We ran M08-SO on Ba₂Al₃GaO₈ (P3) and found that its calculated electronic band gap is 7.3 eV. When a silver substitutional on manganese in MgMnHfSe₄ (Imma) (sublattice concentration 1/4) is calculated with hybrid DFT (HSE06) (remark: doubtful: the moment doesn't fit the electron count, so bands are partly filled on this k-mesh), the calculated width of the largest electronic gap close to E_F is 0.481 eV, the calculated occupied-unoccupied gap is 0.000 eV, the M_tot per cell is 5 μB and the largest local magnetic moment (spin contribution) is 4.560 μB. We ran HSE03 on Cu4Zn2SnGeSeS3Te4 (Cm) (remark: doubtful: it includes the strain energy of another functional's geometry) and found that its formation energy referenced to the Cm phases of Cu₄Zn₂Sn₂SeS₃Te₄ and Cu₄Zn₂Ge₂SeS₃Te₄ is 5.056 meV/atom. We ran hybrid DFT (HSE06) on a niobium substitutional on zirconium (site 1 of 3) in Zr₅TiN₆ (C2/m) (sublattice concentration 1/15) and found that its average DOS within approximately ±0.4 eV of the Fermi level is 0.321 states/eV per atom.